Computed values

When Rb2TlAs (Amm2, orthorhombic) is calculated with PBEsol (remark: without LO-TO splitting), the highest optical phonon frequency at Γ is 154 cm-1.
When AsSb2S4 (R-3m, rhombohedral) is calculated with LDA, the near-Fermi-level density of states (DOS, window half-width ≈ 0.2 eV) is 0.346 states/eV per atom.